With rev-vdW-DF2, we obtain for cyclo[C(C)CCHCHCHCH] adsorbed on Ru(10-15) (remark: this method missed its lab check) a formation energy (against CH4(g) and H2(g)) of 5.57 eV.